{"compound": "a-SiO2 functionalized with OH at 4.1 groups/nm²", "system": "C atom (in C3H9HfNO; bonded to 3 H and N) of the adsorbed product of the step (O)2Hf(NEtMe)2* + H2O → (O)2Hf(NEtMe)(OH)* + HNEtMe (earlier: Hf(NEtMe)4 binds at O-H and loses NEtMe as HNEtMe, then the grafted group loses NEtMe as HNEtMe to another O-H), coverage 0.69 per nm²", "method": "HSE06 ΔSCF on r2SCAN+rVV10 geometries", "remark": "not checked against measurements; one small patch, and a learned potential made the glass; the surface is metastable, as it has a lower form; the product may have lower forms", "ΔBE(C 1s) relative to C bonded to 3 H and 1 N in Hf(NEtMe)4(g) [eV]": 0.21}